Calculated properties

PBEsol gives Ni1 Pt1 (#221) a DOS near EF (about ±0.2 eV) of 1.762 states/eV per atom and a mean Fermi velocity ⟨vF⟩ of 3.065 10⁵ m/s.